Computed values

gas-phase bond fission of BFI yielding BI + F / PBE0-D3(BJ)//ωB97X-D3(BJ) (remark: not checked against measurements) / ΔE_diss(0 K) 5.81 eV
gas-phase dissociation GeH2(OMe)2 → GeH2(OMe) + OCH3 / r2SCAN-D4//ωB97X-D3(BJ) (remark: not checked against measurements) / ΔE_diss(0 K) 3.60 eV
gas-phase bond fission of CF2ClCF2Cl yielding CF2ClCF2 + Cl, parent molecule: 1,2-dichlorotetrafluoroethane / B2GP-PLYP-D3(BJ)//ωB97X-D3(BJ) (remark: not checked against measurements) / ΔE_diss(0 K) 3.45 eV
gas-phase dissociation iPrNH2 → (CH3)2CNH2 + H, parent molecule: isopropylamine / B2GP-PLYP-D3(BJ)//ωB97X-D3(BJ) (remark: not checked against measurements) / ΔE_diss(0 K) 3.72 eV
bond scission in a free Si2H3 molecule to form SiH2 and SiH, parent molecule: disilenyl radical / r2SCAN-D4//ωB97X-D3(BJ) (remark: not checked against measurements) / ΔE_diss(0 K) 2.79 eV
the gas-phase dissociation AsMe3 → AsMe2 + CH3 / PBE0-D3(BJ)//ωB97X-D3(BJ) (remark: not checked against measurements) / ΔE_diss(0 K) 2.69 eV
gas-phase bond fission of CClBr2I yielding CBr2I + Cl / CCSD(T)//ωB97X-D3(BJ) (remark: not checked against measurements) / ΔE_diss(0 K) 2.85 eV
gas-phase dissociation Ti(OEt)2 → Ti(OEt) + OEt / ωB97M-V//ωB97X-D3(BJ) (remark: not checked against measurements; a ground state's spin is unsure; a structure keeps a stray imaginary mode) / ΔE_diss(0 K) 4.85 eV